DFT results

r2SCAN with HSE06 band edges predicts that a Ni interstitial in aluminum nitride has a (+2/+1) level relative to the valence band maximum of 2.05 eV, a (+2/+1) level's depth below the conduction band minimum of 3.55 eV, a (+1/0) level relative to the valence band maximum of 2.72 eV, a (+1/0) level's depth below the conduction band minimum of 2.88 eV, a (0/-1) level relative to the valence band maximum of 5.58 eV and a (0/-1) level's depth below the conduction band minimum of 0.02 eV.